Computed values

the elementary step AlI₃* → AlI₂* + I* on Al₃Ti(110) (Al termination) with CH₃ pre-adsorbed at 8.6 per nm² (periodic surface cell of 1.4 square nanometres) was studied in harmonic transition-state theory on optB88-vdW//rev-vdW-DF2 (remark: the same calculation in rev-vdW-DF2 missed its lab check on clean surfaces' barriers; the layer has a lower arrangement that the search missed; the layer is metastable; only an estimate, as no saddle converged; may be too fast, as any rise to the separated fragments isn't counted), where its log10 of the forward rate constant in s⁻¹ (200 °C) equals -21.3, its log10 of the forward rate constant in s⁻¹ (300 °C) equals -15.4, its log10 of the forward rate constant in s⁻¹ (400 °C) equals -11.2 and its log10 of the reaction probability per collision from the gas (300 °C, if the layer doesn't block it) equals -24.5.
The reaction Zn (adatom) + Ga (top layer) → Zn (top layer) + Ga (adatom) (incorporation of an adatom) on clean GaAs (110) (1.35 nm² simulation cell) was studied in HSE06-D3(BJ)//r²SCAN+rVV10 (remark: not checked against measurements), where its incorporation energy (negative if favourable) equals -0.24 eV.
Within r²SCAN-D4/SMD//B3LYP-D4, the wet-etch step in which NH₃ in water breaks the W-O bond of the WO₃ cluster model WO₂(OH)-OWO₂OH (1 M etchant, 3 more waters treated explicitly, bond from the metal to the incoming group forms first) (remark: this method missed its lab check; includes the metal's uptake of water; the metal may hold too few waters; forms with a further bridge, which can be much lower, were left out) is found to have a Gibbs energy of the reactant complex relative to the separated reactants (25 °C) of -81.5 kJ/mol, a Gibbs energy of the first transition state relative to the separated reactants (W-N forms, 25 °C) of -19.2 kJ/mol and a Gibbs energy of the second transition state relative to the separated reactants (W-O breaks, 25 °C) of -25.7 kJ/mol.
cadmium-doped InAlP₂ (P-4m2) containing 6.8×10²⁰ cm⁻³ of substitutional Cd_In (6.25% of that sublattice) (ordered alloy, neutral dopants in a periodic supercell, undoped r2SCAN lattice parameters, without SOC) was studied in TASK on r²SCAN geometries (remark: the same calculation in HSE06 missed its lab check), where its optical effective mass (undoped host with as many holes in jellium) equals 0.651 m_e and its unscreened plasma energy (undoped host with as many holes in jellium) equals 1.20 eV.
Within optB88-vdW//rev-vdW-DF2, the reaction TiI4(g) + 6 SiH4(g) → TiSi2(s) + 4 SiH3I(g) + 6 H2(g) (remark: this method missed its lab check, putting depositions too far uphill) is found to have an electronic reaction energy of 0.38 eV, a reaction free energy with each gas at 1 bar (200 °C) of -1.35 eV, a reaction free energy with each gas at 1 bar (300 °C) of -1.68 eV and a reaction free energy with each gas at 1 bar (400 °C) of -2.02 eV.
An O atom (neighbours Ga at 1.80 Å (which has 4 O), In at 2.18 Å (6 O), In at 2.19 Å (6 O)) in a-InGaZnO (In:Ga:Zn = 5:1:3) (defect-free, melt-quenched sample 6) was studied in LAK ΔSCF on r²SCAN geometries (remark: not checked against measurements; a learned potential made the glass), where its core-level O 1s binding-energy shift (relative to its element's mean in the defect-free film) equals 0.28 eV.
the product complex of the gas-phase protolysis Ta(CH3O)5 + HCl → Ta(CH3O)4Cl + CH3OH (singlet) was studied in r²SCAN-D4//ωB97X-D3(BJ) (remark: not checked against measurements), where its enthalpy at 298 K relative to the separated reactants equals -99.0 kJ/mol.
Within r²SCAN on r²SCAN+rVV10 geometries, a free-standing ZrO₂ slab (parent phase: polar orthorhombic Pca21, orientation: (100), cation layers: 6) (polar c direction, nothing adsorbed, each 51 Å² 1×2 cell with 1 O vacancy and 2 Ga in place of Zr, Ga in the top cation plane) (remark: not checked against measurements; the doped film is only metastable) is found to have a solution energy (taking up β-Ga2O3 and giving off monoclinic ZrO2) of -0.088 eV per Ga and a change on doping in the vacuum-level step (face near the dopants minus far face) of 0.39 eV.
Within DFT (PBEsol), Zn diffusion along the fcc-Cu (001) Σ5 twist grain boundary (remark: the same calculation in r2SCAN missed its lab check) is found to have a migration barrier of the pair of substitutional Zn and a vacancy on Cu sites (along [310]) of 0.35 eV, a migration barrier of the pair of substitutional Zn and a vacancy on Cu sites (along [-130]) of 0.34 eV, a migration barrier of the Zn interstitial or interstitialcy (along [310]) of 0.34 eV and a migration barrier of the Zn interstitial or interstitialcy (along [-130]) of 0.34 eV.
the Pd(111) surface carrying 15.3 adsorbed oxygen atoms per nm², with no termination before adsorption (in-plane supercell area: 0.79 nm2) was studied in r²SCAN+rVV10 (remark: a rebuilt layer, which a real surface needn't reach; its electronic state is in doubt; r2SCAN+rVV10's magnetism here may be an artefact; this method missed its lab check on level shifts), where its work function equals 6.57 eV and its change in work function from the unmodified surface equals 1.31 eV.
A defect pair of a substitutional carbon impurity at the oxygen site and a substitutional carbon impurity at the silicon site in alpha-quartz silicon(IV) oxide (space group P3₂21) (global-minimum configuration found for each charge state) was studied in hybrid DFT (HSE06) (remark: depends on the cell's size; not checked against measurements), where its relaxation volume (charge 0) equals -15.2 Å³, its slope of the formation energy with tensile biaxial strain in the (001) plane (charge 0) equals 141 meV/%, its slope of the formation energy with tensile strain under uniaxial stress along [100] (charge 0, minimum over orientations) equals 25 meV/% and its slope of the formation energy with tensile strain under uniaxial stress along [100] (charge 0, maximum over orientations) equals 123 meV/%.
Fluorine at an interstitial site in rhenium (space group P6₃/mmc) (most stable position, F coordination: 4 Re) was studied in DFT (r2SCAN), where its shortest F-Re distance equals 2.01 Å and its distance of F from the nearest ideal Re site equals 1.50 Å.